DFT results

Crystal & Space group & Case & Method & Remark & Result \\
\hline
excess In atom in non-crystalline Al3O3N & - & Fermi energy at midgap & HSE06 on r²SCAN geometries & not checked against measurements; a learned potential made the glass & thermodynamically stable charge state 1 e \\
single Mg impurity atom in amorphous BN with sp² bonding & - & Fermi energy at midgap & r²SCAN+rVV10 on r²SCAN geometries & not checked against measurements; the glass is a bond-switching model; no lower charge was tried & thermodynamically stable charge state 0.00 e \\
SiC & P63mc & Cu on Si's site at the Si core of the basal 90° Shockley partial, 4H polytype, Burgers vector 1/3⟨1-100⟩, line along ⟨11-20⟩, glide plane (0001), core structure: glide set, with the double-period reconstruction, one defect per 12.3 Å of line & HSE06 on r²SCAN geometries & not checked against measurements & stable q (core site, EF − EV = Eg/2) 0.00 e; lowest-formation-energy charge state in the bulk crystal, EF at midgap -1 e; Fermi level above the bulk VBM at which the defect at the core changes between charge states +2 and +1 0.89 eV; Fermi level above the bulk VBM at which the defect at the core changes between charge states +1 and 0 0.92 eV; Fermi level above the bulk VBM at which the defect at the core changes between charge states 0 and -1 1.59 eV; Fermi level above the bulk VBM at which the defect at the core changes between charge states -1 and -2 2.78 eV \\
excess Cd atom in non-crystalline InGaZnO4 & - & Fermi energy at midgap & DD-PBE0 on r²SCAN geometries & not checked against measurements; a learned potential made the glass & thermodynamically stable charge state 2 e \\